Simulation summary

We ran PBE+D3 on a neutral C vacancy in Sn3SiC4 (space group P-43m) (32-atom cell) (remark: doubtful: the moment doesn't fit the electron count, so bands are partly filled on this k-mesh) and found that its total spin magnetic moment of the cell is 0.672 μ_B and its largest atomic spin magnetic moment is 0.105 μ_B.

We ran GGA-PBE on a neutral Sn vacancy in MgSnP2 (space group I-42d) (32-atom cell) and found that its total spin magnetic moment of the cell is 2 μ_B and its largest atomic spin magnetic moment is 0.183 μ_B.

When a neutral missing cadmium atom in Cd1 Se2 Zn1 (space group R3m, rhombohedral) (28-atom host supercell) is calculated with GGA-PBE (remark: doubtful), the total spin magnetic moment of the cell is 0.001 μ_B.

We ran GGA-PBEsol on fluorine incorporated on the oxygen sublattice (site 2 of 6) in O9 Pb3 Ti2 Zr1 (space group Pmm2, orthorhombic) (1 in every 18 substituted) (remark: doubtful: the moment doesn't fit the electron count, so bands are partly filled on this k-mesh) and found that its total spin magnetic moment of the cell is 0.577 μ_B and its largest atomic spin magnetic moment is 0.135 μ_B.